First-principles data

compound  symmetry  method  result
K$_{2}$PmHoTe$_{4}$  #10  r2SCAN+rVV10  Bader volume averaged over K sites 22.2 Å3; Bader volume averaged over Pm sites 20.6 Å3; Bader volume averaged over Ho sites 17.7 Å3; Bader volume averaged over Te sites 50.2 Å3
C$_{4}$H$_{10}$Cu$_{2}$I$_{2}$N$_{2}$  #15  r2SCAN+rVV10  Bader volume averaged over N sites 10.2 Å3; Bader volume averaged over H sites 5.9 Å3; Bader volume averaged over Cu sites 13.9 Å3; Bader volume averaged over C sites 7.6 Å3; Bader volume averaged over I sites 43.3 Å3
SrPtIn  #189  r²SCAN  Bader volume averaged over Sr sites 18.3 Å3; Bader volume averaged over Pt sites 31.0 Å3; Bader volume averaged over In sites 23.9 Å3
Ag2K3RbSb2  Pm  r2SCAN+rVV10  Bader volume averaged over Rb sites 30.4 Å3; Bader volume averaged over K sites 24.4 Å3; Bader volume averaged over Ag sites 34.0 Å3; Bader volume averaged over Sb sites 51.1 Å3
Ru2TiAl  P4/mmm  r²SCAN  Bader volume averaged over Ru sites 20.4 Å3; Bader volume averaged over Ti sites 8.8 Å3; Bader volume averaged over Al sites 5.5 Å3
SnB$_{4}$S$_{7}$  #31  r²SCAN  Bader volume averaged over Sn sites 23.5 Å3; Bader volume averaged over B sites 3.8 Å3; Bader volume averaged over S sites 22.4 Å3
Ba4BiScTi4O15  Cmmm, #65  r²SCAN  Bader volume averaged over Ba sites 20.5 Å3; Bader volume averaged over Bi sites 18.3 Å3; Bader volume averaged over Sc sites 7.7 Å3; Bader volume averaged over Ti sites 6.9 Å3; Bader volume averaged over O sites 12.3 Å3
ZrPtGa2  Cmcm  r²SCAN  Bader volume averaged over Zr sites 14.7 Å3; Bader volume averaged over Pt sites 22.7 Å3; Bader volume averaged over Ga sites 14.9 Å3